Simulation summary

* WMo3Te8 (Pmm2, no. 25), biaxial ε_∥ = -0.8%, (010) plane: rev-vdW-DF2 strain energy E_s 1.643 meV/atom, average of the two in-plane principal stresses (tension taken as positive) -1.247 GPa
* tetragonal dimolybdenum nitride, uniaxially strained by -0.75% along [100]: MACE-MPA-0 (machine-learned potential) strain energy E_s 1.033 meV/atom, longitudinal stress in uniaxial tension (+) or compression (−) -3.629 GPa